Simulation summary

[r2SCAN] La7Pt3 (#186), (0001) surface plane, terminated by a half layer of La, with 3 La beneath: work function = 2.59 eV
[r2SCAN] rhombohedral CaC6, (0001) surface plane, terminated by 6 C, with Ca beneath: work function = 3.56 eV